At the HSE06 ΔSCF on r²SCAN+rVV10 geometries level, an O atom (bonded to C and Si; one of 2 alike) of intact adsorbed SiPh(OMe)3 on dried non-crystalline SiO2 with strained, surface-exposed Si and free OH at an areal density of 1.4 nm⁻² (0.69 nm⁻² coverage) (remark: not checked against measurements; one small patch, and a learned potential made the glass; the surface is metastable, as it has a lower form; at best metastable, as a reacted form is lower) shows a core-level O 1s binding-energy shift (relative to O bonded to C and Si in gaseous SiPh(OMe)3) of 1.04 eV. According to LAK on r²SCAN geometries, an O atom (bonded to 1 In and 3 Zn; 3.19 Å from the defect) at an O vacancy holding one H (charge +1; as H on metal; the missing O was bonded to 1 In and 3 Zn; nearest metals Zn at 2.1 Å, Zn at 2.2 Å, Zn at 2.4 Å, In at 2.4 Å and Zn at 3.1 Å) in amorphous InZnO_x (In/Zn = 1/5) (remark: such values missed their lab check; a learned potential made the glass; the sign means little, as η is near 1) has a ¹⁷O QCC (C_Q) of 1.69 MHz. At the HSE06-D3(BJ)//r²SCAN+rVV10 level, the reaction SiH2(NEt2)2 → SiH2(NEt2)* + NEt2* (dissociative adsorption) on bare α-Al2O3(0001) (1.37 nm² cell) (remark: r2SCAN+rVV10 missed its lab check on barriers; the saddle may be that of another motion) shows an energy barrier relative to the adsorbed reactants of 1.47 eV, a TS energy relative to isolated reactants of -2.12 eV and an energy barrier in the reverse direction of 0.02 eV. According to r²SCAN-D4/SMD//B3LYP-D4 with 12 explicit outer waters, the complexation reaction [Ca(H2O)8]²⁺ + Br⁻ → [CaBr(H2O)6]⁺ + 2 H2O in water (remark: the same calculation in ωB97M-V/SMD missed its lab check; the method's mean absolute error on like measurements is 2.9 log units; a species may have a lower form) has a binding constant expressed as log10 K at 25 °C of -2.4.